{"formula": "hydroxylated monoclinic ZrO2(-111), with 4.5 bridging OH per nm²", "case": "inhibitor layer of ethanol (bound by EtOH + OH* → C2H5O* + H2O), 1.33 nm² cell", "xc": "rev-vdW-DF2//r²SCAN+rVV10", "remark": "r2SCAN+rVV10 missed its lab check on layers' densities and losses", "saturation coverage (until sites run out or further molecules gain over 0.8 eV less than the first) [molecules per nm²]": 4.5}